* Rb₂NiPdF₆ in P6₃/mmc: r2SCAN+U magnetic moment 0.00 μ_B/atom
* MnPt₆Cu in Fm-3m: r2SCAN magnetic moment 0.00 μ_B/atom
* PbSb₂Te₄ in R-3m: rev-vdW-DF2 magnetic moment 0.00 μ_B/atom
* sodium cyanate in P2₁3: PBE magnetic moment 0.00 μ_B/atom
* potassium hexachlorohafnate in P2₁/c: r2SCAN magnetic moment 0.00 μ_B/atom
* Mg₃Pt₄Zn in P4/mmm: PBEsol magnetic moment 0.00 μ_B/atom
* Cs2TlBiF6 in P-3m1: r2SCAN magnetic moment 0.00 μ_B/atom
* Ba₆NiZnSn in Immm: r2SCAN magnetic moment 0.08 μ_B/atom
* thallium aluminum sulfate in R-3m: r2SCAN+rVV10 magnetic moment 0.00 μ_B/atom
* Al(OH)F₂ in C2: r2SCAN magnetic moment 0.00 μ_B/atom
* KFe₂S₄ in I4/m: r2SCAN magnetic moment 0.00 μ_B/atom
* dichlorine tetroxide in Pnma: r2SCAN+D4 magnetic moment 0.00 μ_B/atom
* AgTaXe₂I₆ in Fm-3m: HSE06 magnetic moment 0.00 μ_B/atom
* KY2CuSe4 in Cmcm: r2SCAN magnetic moment 0.00 μ_B/atom
* Ag₂Y₂CdTe₅ in R3m: PBE magnetic moment 0.00 μ_B/atom
* sodium chromate in Fd-3m: PBE magnetic moment 0.00 μ_B/atom